Calculated properties

formula; symmetry; case; theory; remark; result
L12 AuCu3; Pm-3m; neutral Au vacancy, 32-atom cell, Cu-rich; MACE-MPA-0 (machine-learned potential); -; formation enthalpy 1.33 eV
orthorhombic AlIn2N5Y2; Imm2, No. 44; -; DFT-LDA; doubtful: it includes the strain energy of another functional's geometry; ΔHf -1.05 eV atom⁻¹
γ-GaSe; R3m; sheet, 4 layers; PBE+D3(BJ); -; cleaving energy 0.31 J/m^2
monoclinic Ge7SSe5SnTe2; Pm, No. 6; -; rev-vdW-DF2; -; ΔHf -0.23 eV atom⁻¹